At the PBEsol ΔSCF on r²SCAN+rVV10 geometries level, a Si atom (bonded to 2 H and 2 Cl) of intact adsorbed SiH2Cl2 on bare α-Al2O3(0001) (coverage 0.73 per nm²) (remark: not checked against measurements; at best metastable, as a reacted form is lower) shows a binding-energy shift ΔEB of the Si 2p3/2 level from that of Si bound to 2 H and 2 Cl in gaseous SiH2Cl2 of -0.33 eV.